DFT results

DFT (PBEsol) run on HgZn3STe3 [R3m] finished: lowest optical phonon at the zone centre (negative if imaginary) = 20.92 cm⁻¹